First-principles data

Within HSE, MgZnSeS (P3m1) is found to have a calculated band gap of 3.1 eV.